First-principles data

| crystal | system | method | remark | oxygen-17 quadrupolar coupling C_Q [MHz] |
|---|---|---|---|---|
| low-density amorphous InGaZnO4 (5.24 g/cm³) | O atom (bonded to 2 Ga and 1 Zn; 2.90 Å from the defect) at interstitial H (charge -1; as H on metal; nearest metals Zn at 1.6 Å, In at 2.0 Å, Ga at 2.9 Å, Ga at 3.1 Å and In at 3.3 Å) | HSE06 on r²SCAN geometries | such values missed their lab check; a learned potential made the glass; usually not the lowest form at this charge | 6.18 |